First-principles data

With r2SCAN+rVV10, we obtain for CuAu2TiSe4 (space group P2_1/m) a density of 7.76 g/cm^3, an energy above the convex hull of competing phases of 48 meV atom⁻¹, an E_coh of 3.95 eV/atom and an electronic DOS g(E_F) of 0.15 per eV per atom.
Calculations on BeBH4 (space group C2/m) with HSE06 hybrid DFT yield a calculated E_g of 4.8 eV.